DFT results

r2SCAN+rVV10 gives an F atom (bonded to Si; F-Si 1.61 Å) of intact adsorbed SiF4 on Mo(110)-(2×1) with 0.5 ML of O in threefold hollow sites (coverage 0.89 × 10¹⁴ cm⁻²) (remark: partly dissociated, with a bond stretched by over 18%; at best metastable, as a reacted form is lower) a Δz above the uppermost heavy atom of the adsorbate-free surface of 2.2 Å.